Simulation summary

compound  case  functional  remark  transition level above valence band of amorphous InGa3Zn2O8 (+1/0) [eV]  transition level below conduction band of amorphous InGa3Zn2O8 (+1/0) [eV]  transition level above valence band of amorphous HfO2 (+1/0) [eV]  transition level below conduction band of amorphous HfO2 (+1/0) [eV]
Zn_Hf defect near the interface between amorphous HfO$_2$ and the amorphous InGa$_3$Zn$_2$O$_8$ beneath it  0.1 Å into the amorphous InGa3Zn2O8 from interface 1, at a site bonded to 6 O  HSE  one site in one model; a metastable level; includes a wider rearrangement of the stack; involves a charge at which the stack's own anions bond to each other; not converged with the cell's size; this method missed its lab check  1.76  1.10  1.21  4.35